DFT results

We ran DFT-HSE06 on the (110) surface of Sr4Mg5La (P4/mmm) (5.7 Å film) and found that its electronic DOS in a window of about ±0.2 eV centered on the Fermi energy is 0.775 states/eV per atom.
We ran RS-DDH on a neutral N-site vacancy (next to 3 In and 3 Sc) in ordered Sc0.25In0.5Al0.25N (R-3m, No. 166) (32-atom cell) (remark: doubtful) and found that its total spin magnetic moment of the cell is 0.500 μ_B and its maximum spin magnetic moment on a single atom is 0.052 μ_B.
When the (100) surface of Rh5Ge2Si (Pbam) (5.4 Å film) is calculated with DFT-r2SCAN, the electron work function is 4.53 eV.
When ordered In0.25Al0.75P0.5Sb0.5 (P3m1, No. 156) is calculated with DFT-HSE06, the volume per atom is 26.1 Å³ per atom.
We ran DFT-HSE06 on beta-K2SO4-type Ba2SiO4 and found that its computed widest DOS gap near the Fermi level EF is 6.420 eV and its computed E_LUMO − E_HOMO is 6.420 eV.
We ran LC-ωPBE on Na2Te2AsPO10 (P1, No. 1) and found that its median of the energy distribution of optical transitions is 15.91 eV.
We ran DFT-PBEsol on TlZnCl3 (C2/m, No. 12) (remark: without LO-TO splitting) and found that its highest optical phonon frequency at Γ is 325 cm-1.
When a nanosheet of In2ZrSe3 (P21/m, No. 11) (2 layers) is calculated with rVV10, the cleavage energy is 0.54 J/m^2.
We ran BEEF-vdW on a neutral Ag-on-Co antisite in Ru6CoAg (P4/mmm, No. 123) (32-atom cell, from the pure elements) (remark: doubtful: it includes the strain energy of another functional's geometry) and found that its formation energy is 2.52 eV.
When a nanosheet of AuAlClBr3 is calculated with DFT-HSE06 (remark: doubtful), the ionization potential (IP) is 7.50 eV.
We ran DFT-r2SCAN on Cu on the Cd site in Ag2CdSiSe3Te (Cm, No. 8) (1 in 4) and found that its unit-cell edge length a is 8.420 Å, its lattice constant b is 8.137 Å, its c is 7.420 Å, its average bond length at the dopant site (4 nearest neighbors) is 2.504 Å and its volumetric strain based on volume per atom is -2.480 %.
When KMgSbBr5Cl (P1, No. 1) is calculated with PET-OMat-S (machine-learned potential), the polycrystalline transverse sound velocity is 1.297 km s⁻¹ and the elastic-constant Debye temperature TD is 131.4 K.